Task: estimate the r2SCAN+rVV10 result for Bi2CoTe5 [C2/m].
Answer: volume per atom 30 Å3/atom

Task: estimate the r2SCAN+rVV10 result for YMo₄N₅ [P4/mmm, tetragonal].
Answer: volume per atom 12 Å3/atom

Q: What does r2SCAN+U give for Cu3Be2O5 [C2]?
A: The volume per atom is 9 Å3/atom.

Q: What does DFT-r2SCAN give for YRh₂Pt₅Al₄ [I4/mmm, tetragonal]?
A: The volume per atom is 15 Å3/atom.

Task: estimate the r2SCAN+rVV10 result for Ag₃RuCl₆ [P2/m, monoclinic].
Answer: volume per atom 21 Å3/atom

Q: What does r2SCAN+rVV10 give for Ni₂ZnAs₂ [R3m, rhombohedral]?
A: The volume per atom is 14 Å3/atom.

Q: What does r2SCAN+rVV10 give for MgC [P42/mnm]?
A: The volume per atom is 14 Å3/atom.

Q: What does r2SCAN+rVV10 give for Ga₂Nb₃S₆ [R32, rhombohedral]?
A: The volume per atom is 21 Å3/atom.

Task: estimate the DFT-r2SCAN result for Fr₂PtSb₂ [Cmcm, orthorhombic].
Answer: volume per atom 42 Å3/atom

Q: What does DFT-r2SCAN give for HoNiPb₅ [Pm, monoclinic]?
A: The volume per atom is 27 Å3/atom.

Task: estimate the DFT-r2SCAN result for MnBe₃ [P4̄m2, tetragonal].
Answer: volume per atom 9 Å3/atom

Q: What does r2SCAN+rVV10 give for Hf3Te5 [P-3]?
A: The volume per atom is 29 Å3/atom.

Q: What does r2SCAN+rVV10 give for PtSc₂S₄ [P1̄, triclinic]?
A: The volume per atom is 20 Å3/atom.

Q: What does r2SCAN+U give for maricite-type AgMnVO₄?
A: The volume per atom is 13 Å3/atom.

Q: What does DFT-r2SCAN give for Al₃TiO₆ [P2/c, monoclinic]?
A: The volume per atom is 9 Å3/atom.

Q: What does r2SCANh give for Li₃Mg₃AlP₄ [F4̄3m, cubic]?
A: The volume per atom is 19 Å3/atom.

Q: What does r2SCAN+D4 give for V₇Se₈ [P3̄m1, trigonal]?
A: The volume per atom is 19 Å3/atom.

Q: What does DFT-r2SCAN give for PtSnO₄ [Pmc2₁, orthorhombic]?
A: The volume per atom is 12 Å3/atom.

Task: estimate the DFT-r2SCAN result for Mn₃Ni₂₄Ge₄Sb [Pm3̄m, cubic].
Answer: volume per atom 11 Å3/atom

Q: What does r2SCAN+U give for NiPd₂O₃ [Cm, monoclinic]?
A: The volume per atom is 11 Å3/atom.

Q: What does r2SCANh give for Li₂₁Mg₆Mn₅N₂₀ [P1, triclinic]?
A: The volume per atom is 10 Å3/atom.

Task: estimate the r2SCAN+U result for Sr₅Fe₃F₁₉ [Cc, monoclinic].
Answer: volume per atom 14 Å3/atom

Task: estimate the DFT-PBEsol result for FePdAs3Se [P21].
Answer: volume per atom 17 Å3/atom

Q: What does DFT-r2SCAN give for Ti4O3N2 [C2/m]?
A: The volume per atom is 10 Å3/atom.

Task: estimate the r2SCAN+U+rVV10 result for BiNi₂AlO₆ [C2, monoclinic].
Answer: volume per atom 12 Å3/atom

Q: What does r2SCAN+rVV10 give for MgTiTe [P3m1, trigonal]?
A: The volume per atom is 27 Å3/atom.

Task: estimate the DFT-r2SCAN result for MgZn₃S₄ [R3m, rhombohedral].
Answer: volume per atom 20 Å3/atom

Q: What does r2SCAN+U give for TiGeO2 [Pmm2]?
A: The volume per atom is 14 Å3/atom.

Task: estimate the DFT-r2SCAN result for CoPd₁₄Tl₅BH₄ [P4/m, tetragonal].
Answer: volume per atom 14 Å3/atom

Q: What does DFT-r2SCAN give for LaFeGa₅Ge [P4mm, tetragonal]?
A: The volume per atom is 19 Å3/atom.

Task: estimate the r2SCAN+rVV10 result for Fr4SnTe4 [P-421c].
Answer: volume per atom 53 Å3/atom

Q: What does r2SCAN+rVV10 give for Ir2AsO5 [Pnma]?
A: The volume per atom is 11 Å3/atom.